Calculated properties

Task: estimate the BEEF-vdW on rev-vdW-DF2 geometries result for an ordered monolayer of the phosphonic acid C18H39O3P (R-PO(OH)2 → RPO3H* + ½ H2, R = octadecyl) on bare Cu(100) (remark: not checked against measurements; a small difference, which magnifies errors; at one density or more, a proton has passed between the heads, so the equation gives their average form).
Answer: reaction energy per added molecule (on going from 4.51 to 5.26 per nm², negative if favourable) -1.2 eV

Q: What does optB88-vdW on rev-vdW-DF2 geometries give for an ordered monolayer of the carboxylic acid C19H38O2 (R-COOH → RCOO* + H*, R = octadecyl, H* on a surface anion) on bare anatase TiO2(101) (remark: not checked against measurements; a small difference, which magnifies errors)?
A: The reaction energy per added molecule (on going from 2.58 to 3.45 per nm², negative if favourable) is -3.5 eV and the reaction energy per added molecule (on going from 3.45 to 5.17 per nm², negative if favourable) is -3.3 eV.